Task: estimate the r2SCAN+rVV10 result for C14H8AsF8N3S (C2/c).
Answer: hull distance 277 meV atom⁻¹, E_coh 4.96 eV atom⁻¹ and mass per unit volume 2.02 g cm⁻³

Q: What does r2SCAN meta-GGA give for Ba8PdAu2N (Cmmm)?
A: The Ba 5d PDOS at EF (states/eV/Ba atom) is 0.72, the Pd 4d PDOS at EF (states/eV/Pd atom) is 0.059, the Au 5d PDOS at EF (states/eV/Au atom) is 0.022 and the N 2p PDOS at EF (states/eV/N atom) is 0.20.

Q: What does r2SCAN+rVV10 give for FrK2TaTe4 (I-42m)?
A: The n(Te 5p) per atom summed over filled states is 4.8 and the occupied Te 5p band center relative to the valence band maximum is -1.42 eV.

Task: estimate the HSE06 hybrid DFT result for Cs2AgAlAs2 (Ibam).
Answer: computed bandgap 1.60 eV

Task: estimate the r2SCAN meta-GGA result for ScZr2 (C2/m).
Answer: worst-axis resistivity scaling figure of merit ρ0 × λ 30.0 ×10⁻¹⁶ Ω m²

Q: What does HSE06 hybrid DFT give for Li4Pu3HfS8 (R-3m)?
A: The computed bandgap is 0.00 eV.

Task: estimate the r2SCAN meta-GGA result for ZrCoGe3 (Pbcm).
Answer: shortest Co–Ge bond length 2.38 Å, smallest germanium–germanium separation d_min 2.66 Å and shortest Zr–Ge bond length 2.78 Å

Task: estimate the r2SCAN+U result for Li2TlCeBr6 (R3).
Answer: magnetization 0.038 T